First-principles data

Li8InO6 (R-3); r2SCAN; In 5s orbital occupancy per atom: 0.6; normalized first moment of the occupied In 5s projected density of states about EF: -4.64 eV; In 5p orbital occupancy per atom: 0.8; normalized first moment of the occupied In 5p projected density of states about EF: -2.62 eV; O 2p orbital occupancy per atom: 5.3; normalized first moment of the occupied O 2p projected density of states about EF: -1.30 eV
PdBi4 (P4/nbm, tetragonal); r2SCAN+rVV10; imaginary part of the interband dielectric function at 3 eV: 20; imaginary part of the interband dielectric function at 5 eV: 5.1
TlIO4 (I41/a, tetragonal); r2SCAN; Tl 6s orbital occupancy per atom: 1.9; occupied Tl 6s band center relative to the valence band maximum: -1.82 eV; Tl 6p orbital occupancy per atom: 0.5; occupied Tl 6p band center relative to the valence band maximum: -3.31 eV; I 5p orbital occupancy per atom: 1.6; occupied I 5p band center relative to the valence band maximum: -5.56 eV
Mg4Te3S (Pmn21); r2SCAN+rVV10; a-axis hole effective mass: 0.48 mₑ; hole effective mass along the c axis: 2.5 mₑ; hole effective mass along the b axis: 8.2 mₑ
Cr2Co3Zn (P4/mmm, tetragonal); r2SCAN; net magnetization: 1.02 T; P(EF): 54 %
Ti5NbN6 (C2/m, monoclinic); r2SCAN; orbital-resolved DOS at EF for Ti 3d (eV⁻¹ per Ti atom): 0.75; orbital-resolved DOS at EF for Nb 4d (eV⁻¹ per Nb atom): 0.61; orbital-resolved DOS at EF for N 2p (eV⁻¹ per N atom): 0.12
Y2AgSi3 (Fmmm); r2SCAN; Y 4d orbital occupancy per atom: 2.2; normalized first moment of the occupied Y 4d projected density of states about EF: -2.59 eV; Ag 4d orbital occupancy per atom: 9.7; normalized first moment of the occupied Ag 4d projected density of states about EF: -6.38 eV; Si 3p orbital occupancy per atom: 3.1; normalized first moment of the occupied Si 3p projected density of states about EF: -3.86 eV
NaSb(PO4)2 (C2/m, monoclinic); r2SCAN; E_above_hull: 9 meV/atom; cohesive energy: 4.89 eV per atom; ρ: 3.61 g/cc; ΔEf with SOC: -2.122 eV per atom
HfTi2NiPd3As4 (Pm, monoclinic); r2SCAN; Hf 5d orbital occupancy per atom: 3.2; normalized first moment of the occupied Hf 5d projected density of states about EF: -3.26 eV; Ti 3d orbital occupancy per atom: 2.9; normalized first moment of the occupied Ti 3d projected density of states about EF: -2.22 eV; Ni 3d orbital occupancy per atom: 8.9; normalized first moment of the occupied Ni 3d projected density of states about EF: -2.11 eV
Cs2CaCdCl6 (Fm-3m, cubic); HSE06; computed minimum direct energy gap: 5.62 eV; bandgap calculated with spin–orbit coupling (SOC): 5.60 eV
NiMn2O4 (Imma, orthorhombic); r2SCAN+U; net magnetic moment μ: 0.86 μB/atom [lab value: NiMn2O4 (spinel, Fd-3m): saturation moment per atom = 0.25 μB]
Mg2VPd9 (P4/mmm, tetragonal); r2SCAN; density of states at the Fermi level: 0.84 per eV per atom
Na3YbSi2O7 (P63/m); r2SCAN; formation energy from the elements: -2.81 eV per atom
Rb2AgInCl6 double perovskite; r2SCAN+rVV10; energy separation between the two highest valence bands: 0.00 eV
LaPdIn (Pnma, orthorhombic); r2SCAN; unscreened Drude plasma frequency ħω_p: 2.71 eV; smallest eigenvalue of the unscreened plasma frequency tensor: 2.36 eV; lowest bulk plasmon energy: 11.84 eV; negative of the ratio of the real to the imaginary part of the permittivity at 633 nm: 0.07; solar energy absorption of an opaque layer: 43 %; VLT (10 nm film): 26 %
Cs2Ce3S6 (C2/m, monoclinic); r2SCAN+rVV10; closest Ce–S contact distance: 2.80 angstrom; closest Cs–S contact distance: 3.54 angstrom